First-principles data

GaAs(100)-(2×2), ending in As-S pairs, band of the As-S stretch of S bonded to As and two Ga (one mode per cell), 1.3 nm² cell
functional: rev-vdW-DF2
remark: not checked against measurements
infrared band strength per cell for out-of-plane polarisation: 0.7 km/mol

2H-MoS2 (space group P63/mmc) with O replacing 1% of the S atoms (3.7×10²⁰ cm⁻³), bulk layered crystal, periodic array of neutral dopants, at the undoped r2SCAN+rVV10 lattice, no spin-orbit coupling
functional: r2SCAN on r2SCAN+rVV10 geometries
remark: not checked against measurements
VBM shift upon doping, with host-core alignment: 0.011 eV
remaining spectral weight at the top of the valence band: 99 %
fraction of the valence band edge state on oxygen: 0.5 %
shift of the conduction band minimum on doping, referenced to the host atomic cores: 0.014 eV
band-unfolding weight of the CBM state: 98 %
fraction of the conduction band edge state on oxygen: 0.2 %